- PaCs3Se4 (Cmmm, No. 65): r2SCAN+rVV10 c-axis electron effective mass 2.7 m₀, electron effective mass along a 24 m₀
- ordered Hf0.5Ti0.5S2 (P2/m, No. 10): r2SCAN+rVV10 b-axis electron effective mass 0.43 m₀, me* (3° from [100]) 0.92 m₀, electron effective mass along a direction 3° from the reciprocal axis c* 2.3 m₀
- C16H14MnN8 (P2_1/c, No. 14): r2SCAN+rVV10 b-axis electron effective mass 3.2 m₀, electron effective mass along a 6.8 m₀
- NpSr2Tl3S6 (C2/m, No. 12): r2SCAN+rVV10 b-axis electron effective mass 5.5 m₀, effective electron mass at 5° to the c direction 25 m₀, electron effective mass m* along a direction tilted 5° from the reciprocal axis a* 30 m₀
- HoSrIO6 (P-31c, No. 163): DFT-r2SCAN ab-plane effective electron mass 0.64 m₀, c-axis electron effective mass 0.91 m₀
- PuNp2O6 (Immm, No. 71): DFT-r2SCAN b-axis electron effective mass 5.0 m₀, electron effective mass along a 9.9 m₀, c-axis electron effective mass 13 m₀
- Ag3K7O8 (P1, No. 1): DFT-r2SCAN c-axis electron effective mass 4.8 m₀, conduction-band effective mass 19° off the ac-plane normal 48 m₀
- TaCu2TlS4 (Ama2, No. 40): DFT-r2SCAN electron effective mass along a 0.99 m₀, b-axis electron effective mass 1.1 m₀, c-axis electron effective mass 2.8 m₀
- VTaPaO6 (P-31c, No. 163): r2SCAN+U ab-plane effective electron mass 21 m₀
- C8H9Cl2NO4 (P-1, No. 2): r2SCAN+rVV10 me* (8° from [100]) 2.4 m₀, conduction-band effective mass at 9° to the b direction 19 m₀
- MoP2O7 (C2, No. 5): r2SCAN+U b-axis electron effective mass 3.1 m₀, electron effective mass along a 3.2 m₀, effective electron mass along c* 29 m₀
- HfBaSe2S (P4/mmm, No. 123): r2SCAN+rVV10 ab-plane effective electron mass 0.17 m₀, c-axis electron effective mass 1.4 m₀
- UCrSe4 (P2/m, No. 10): r2SCAN+rVV10 b-axis electron effective mass 2.2 m₀, electron effective mass along a 5.9 m₀
- Cs3OsH7 (Fmm2): DFT-r2SCAN b-axis electron effective mass 0.28 m₀, electron effective mass along a 1.3 m₀, c-axis electron effective mass 1.6 m₀
- Ni(NH2SO3)2·4H2O (P-1, No. 2): r2SCAN+U+rVV10 conduction-band effective mass at 5° from [1−10] 17 m₀, electron effective mass along a direction 18° from the reciprocal axis c* 27 m₀
- CuYTeS (P2_1/c, No. 14): DFT-r2SCAN conduction-band effective mass at 19° from [101] 0.23 m₀, b-axis electron effective mass 0.62 m₀, me* (20° from [100]) 4.0 m₀
- Hg3HfO2F6 (R-3m): r2SCAN+rVV10 ab-plane effective electron mass 0.30 m₀, c-axis electron effective mass 0.67 m₀
- ζ-divanadium pentoxide: DFT-r2SCAN b-axis electron effective mass 0.76 m₀, electron effective mass along a 7.1 m₀
- PuNiCl6 (C2/m, No. 12): r2SCAN+U+rVV10 electron effective mass along a 9.4 m₀
- SrCs4Cl6 (R-3c, No. 167): r2SCAN+rVV10 ab-plane effective electron mass 0.47 m₀, c-axis electron effective mass 0.46 m₀
- SrAl2As2 (P63/mmc): DFT-r2SCAN ab-plane effective electron mass 0.24 m₀, c-axis electron effective mass 1.8 m₀
- C10H22N2O (C2/c): r2SCAN+rVV10 b-axis electron effective mass 0.66 m₀, electron effective mass along a direction 14° from the reciprocal axis c* 0.70 m₀, me* (14° from [100]) 0.96 m₀
- Ga2SbS4 (P4/nnc, No. 126): DFT-r2SCAN ab-plane effective electron mass 3.8 m₀, c-axis electron effective mass 1.9 m₀
- PtLaCl (R-3m, No. 166): r2SCAN+rVV10 ab-plane effective electron mass 2.7 m₀, c-axis electron effective mass 42 m₀
- CsH2PO4 (P21/c): DFT-r2SCAN electron effective mass m* along a direction tilted 22° from the reciprocal axis a* 0.46 m₀, b-axis electron effective mass 0.49 m₀, conduction-band effective mass at 6° from [10−1] 0.50 m₀
- TmTiO3Cl (C2/m): DFT-r2SCAN b-axis electron effective mass 2.1 m₀, me* (6° from [100]) 29 m₀
- Tl2CdGeS4 (I-42m): r2SCAN+rVV10 ab-plane effective electron mass 0.71 m₀, c-axis electron effective mass 0.29 m₀
- CsFe2Se3 (Cmcm): r2SCAN+rVV10 c-axis electron effective mass 3.8 m₀, b-axis electron effective mass 5.6 m₀, electron effective mass along a 6.4 m₀
- C6H18FeHgN4Sb2Se5 (P-1): r2SCAN+rVV10 conduction-band effective mass at 15° from [1−10] 22 m₀
- Sr3Na6P4S16 (R3m, No. 160): DFT-r2SCAN ab-plane effective electron mass 3.0 m₀, c-axis electron effective mass 0.81 m₀
- C18H10N2S2 (Pmn21): r2SCAN+rVV10 c-axis electron effective mass 6.0 m₀, electron effective mass along a 7.2 m₀, b-axis electron effective mass 19 m₀
- MoPaDyO6 (P4_2nm, No. 102): DFT-r2SCAN ab-plane effective electron mass 15 m₀, c-axis electron effective mass 7.9 m₀